We ran r²SCAN+rVV10 on a short-circuited Cr(001)/PbZr0.5Ti0.5O3(001)/Cr(001) capacitor with a tetragonal P4mm film (17 cation planes thick, ending in PbO, ordered alloy, bcc Cr strained to fit the film, abrupt single-domain model) (remark: not checked against measurements) and found that its minimum principal strain of the electrode matched to the film (tensile positive) is 0.0 % and its higher principal misfit strain in the electrode fitted to the film (+ tensile, − compressive) is 0.0 %.
When a ferroelectric Pca2_1 HfO2(001) film sandwiched between Ti-terminated TiB2(0001) electrodes under short-circuit conditions (8 cation planes thick, AlB2-type TiB2 strained to fit the film, abrupt single-domain model, polarization counted from cubic fluorite) is calculated with r²SCAN+rVV10 (remark: not checked against measurements), the minimum principal strain of the electrode matched to the film (tensile positive) is -0.5 % and the higher principal misfit strain in the electrode fitted to the film (+ tensile, − compressive) is -0.3 %.